compound, symmetry, case, theory, remark, electron effective mass [m_e], lab value
Ge9Si5, R3m, -, PBE, doubtful, 0.15, -
half-Heusler YNiSb, -, -, PBE, doubtful: the gap is so narrow that the bands may be inverted, 0.74, -
ordered Sn0.5Si0.5C, P6_3mc, +1.5% shear deformation between [1-100] and [0001], r²SCAN, doubtful, 0.31, -
GeSiN2O, P2_1, +1.5% biaxial (100) strain at constant perpendicular cell length, revPBE+D3(BJ)-ATM, -, 0.43, -
ordered ZrSe1.5S0.5, -, "2D sheet, both in-plane lattice constants changed by -1.5%", PBE, doubtful: the gap is so narrow that the bands may be inverted, 0.32, -
H2SeO3, P1, at 4 GPa, PBEsol+D3(BJ), -, 0.84, -
PbHfO3, Pm-3m, on the lattice of PbTiO3, GLLB-SC, -, 0.31, -
strontium aluminum niobate, P4/mmm, -, PBE, doubtful, 0.42, -
ordered W0.5Mo0.5Te2, P-6m2, -0.75% (0001) biaxial strain, GLLB-SC, -, 0.45, -
Al5PAs2Sb2, Cm, -, PBE, -, 0.37, -
SnGeSiN4, I212121, -, PBEsol, -, 0.24, -
titanium dioxide, P3_221, cell parameters taken from SnO2, LAK, -, 1.93, "unstrained TiO2 (anatase, I41/amd): electron mass 1 m_e (approximate)"
Mg3SSeTe, P3m1, +0.5% uniaxial strain along [11-20], r²SCAN+rVV10, -, 0.23, -
paraelectric lithium tantalate, -, at p = 16 GPa, AM05, -, 0.65, -
GeSi2O6, C2, "ε_[001] = -1.6%, uniaxial", PW91, -, 0.57, -
ordered Mg0.5Zn0.5O, Cm, +2% (010) biaxial strain, GLLB-SC, -, 0.36, -
In2GeSiO7, Cm, -, PBE+rVV10L, -, 0.29, -
lithium indium oxide, I4_1/amd, +2.4% (001) biaxial strain, PBEsol, -, 0.30, -
ordered Sn0.5Si0.5O2, F-43m, -, SCAN, -, 0.50, -
ordered PbS0.2Se0.8, Immm, -, r²SCAN, doubtful, 0.16, -
Mg2SnSiO6, R3, "ε_[0001] = +3%, uniaxial", PBEsol, -, 0.36, -
AgBiO2, R-3m, +1.5% (0001) biaxial strain, PBE+D3(BJ), -, 0.45, -
W2Mo2SeTe7, P3m1, -, GLLB-SC, doubtful, 0.59, -
Cs2Tl2I3Cl3, R3m, -, LDA, -, 0.23, -